Compound & Case & Theory & Shortest hydrogen bond (O-H···O, from the surface's H to the acceptor) [Å] & Largest change in C-O bond length on adsorption [Å] & Largest change in V-O bond length on adsorption [Å] \\
\hline
VO(OiPr)3 adsorbed on α-cristobalite SiO2(101) with 4.9 single silanols per nm² & molecular adsorption, coverage 0.61 nm⁻² & r²SCAN+rVV10 & 1.77 & 0.023 & 0.014 \\